{"compound": "clean W(110)", "system": "reaction Hf(OiPr)4 → Hf(OiPr)3* + OiPr* (Hf(OiPr)4 = tetraisopropoxohafnium) at a full inhibitor layer of bis(dimethylamino)dimethylsilane (bound by SiMe2(NMe2)2 → SiC4H12N* + C2H6N*; 1.3 per nm²), 1.48 nm² supercell, gas pressure 10 Pa", "method": "transition-state theory on r²SCAN+rVV10", "remark": "not checked against measurements; from a constrained structure, not a true saddle; the inhibitors move aside, over an unknown barrier; the product can fall back, so it assumes a further step that takes 1 s; with estimated vibrations", "log10 of the net rate per site in s⁻¹, ignoring competing reactions (150 °C)": -20.2, "log10 of the net rate per site in s⁻¹, ignoring competing reactions (250 °C)": -19.3, "log10 of the net rate per site in s⁻¹, ignoring competing reactions (350 °C)": -19.2}
{"compound": "bcc-Mo Σ5 (001) twist grain boundary containing C", "system": "interstitial dopant, areal concentration 2.01×10¹⁸ m⁻²", "method": "PBEsol + Landauer transport", "remark": "the same calculation in r2SCAN missed its lab check on pure metals' clean boundaries; may not be converged", "specific resistance added to the clean boundary's [fΩ m²]": 0.17, "specific resistance [fΩ m²]": 1.24, "mean electron reflection probability [%]": 61.2, "Landauer conductance per area [×10¹⁵ S/m²]": 0.4936}
{"compound": "Na3Pt4Ge4", "space_group": "I-43m", "system": "r2SCAN structure", "method": "GGA-PBEsol", "mean Fermi velocity [×10⁵ m/s]": 6.50}
{"compound": "OH-terminated amorphous SiO₂ (4.1 OH nm⁻²)", "system": "Si atom (in C4H11OSi; bonded to O and 2 C, and to O of the surface) of the adsorbed product of the step O-H* + SiMe3(OEt) → O-SiMe2(OEt)* + CH4, surface concentration Γ = 0.69 nm⁻²", "method": "r²SCAN+rVV10", "remark": "one small patch, and a learned potential made the glass; the surface is metastable, as it has a lower form; the product may have lower forms", "bond length Si-O [Å]": 1.66, "shortest bond length Si-C [Å]": 1.84, "longest bond length Si-C [Å]": 1.85, "bond length Si-O (to the surface) [Å]": 1.65, "height above the adsorbate-free surface's top heavy atom [Å]": 0.8}
{"compound": "OH-terminated amorphous InGaZnO₄ (6.9 OH nm⁻²)", "system": "F atom (in ClF; bonded to Cl; accepting an H bond from O) of reacted ClF3 (split into ClF2O (with O from the slab, on In) and F (on In)), surface concentration Γ = 0.86 nm⁻²", "method": "r²SCAN on r²SCAN+rVV10 geometries", "remark": "one small patch, and a learned potential made the glass; the surface is metastable, as it has a lower form; other products may be lower", "Bader charge of F (ground state) [e]": -0.49}
{"compound": "the aqueous equilibrium [Hf(OH)4(H2O)2] + H4SiO4 ⇌ [Hf(H3SiO4)(OH)3(H2O)2] + H2O", "system": "ligand, in any protonation state: silicate", "method": "PBE0-D3(BJ)/SMD//B3LYP-D4 with 12 explicit outer waters", "remark": "not checked against measurements, and ωB97M-V/SMD's mean absolute error on binding constants is 1.8 log units", "log10 of the equilibrium constant at 25 °C": 4.0}
{"compound": "gas-phase dissociation Hf(EtCp)(NMe2)3 → Hf(NMe2)3 + EtCp", "method": "r²SCAN-D4//ωB97X-D3(BJ)", "remark": "not checked against measurements", "bond dissociation energy at 0 K [eV]": 4.05}
{"compound": "initially unpassivated aluminum (110) surface with iodine adsorbed to an areal density of 6.7 atoms/nm²", "system": "0.90 nm² surface cell", "method": "r²SCAN+rVV10", "remark": "from a provisional projection", "mean I-Al ICOHP (added I bonded to 1 Al) [eV]": -5.10, "mean I-Al bond order ICOBI (added I bonded to 1 Al)": 0.83}
{"compound": "elementary step Ta(NH₃)Cl₂* → Ta(NH₃)Cl* + Cl* on the N-terminated (10-11) surface of ε-phase TaN", "method": "rev-vdW-DF2", "Ta-Cl distance in the transition state (breaking bond) [Å]": 3.01, "magnitude of the transition state's imaginary frequency (rigid slab) [cm-1]": 82, "net Bader charge on the adsorbate in the transition state [e]": 0.24, "zero-point correction to the forward barrier [eV]": -0.03}
{"compound": "β-trisilicon tetranitride", "space_group": "P6₃/m", "system": "Si(N), nitrogen site having 3 silicon neighbours, mean distance 1.73 Å, excess of spin-up over spin-down worth 0 μB at charge +1 and 1 μB at charge 0", "method": "HSE", "remark": "one charge is never the lowest (negative U)", "transition level above valence band (+1/0) [eV]": 3.67, "transition level below conduction band (+1/0) [eV]": 2.10}
{"compound": "m-hafnium dioxide", "system": "Bᵢ, total magnetic moment 1 μB for q = -2 and 0 μB for q = -3, metastable configuration at q = -2", "method": "HISS + one-dimensional multiphonon theory with HSE06 coupling", "remark": "one charge is never the lowest (negative U); depends on where the coupling is taken; such values missed their lab check badly, and real capture can be far faster", "direct multiphonon capture cross-section at 300 K (electron capture at charge -2) [cm²]": 2.2e-19}
{"compound": "NiCp2 adsorbed on bare RuAl(110)", "system": "molecularly adsorbed at 1.00 per nm²", "method": "vdW-DF2", "remark": "the same calculation in r2SCAN+rVV10 missed its lab check; partly dissociated, with a bond stretched by over 18%", "adsorption energy (negative if bound) [eV]": -1.63}